Crystal, System, Functional, N(E) within ~0.2 eV of EF [states/eV per atom], Spin polarisation of the electronic states near the Fermi level [%], Maximum local spin moment [Bohr magnetons]
Pt6Ni2Al, "film with its surfaces parallel to the (001) planes, slab thickness of about 8 Å, surface indexed in the ordered cell", HSE06, 0.405, -7.50, 1.432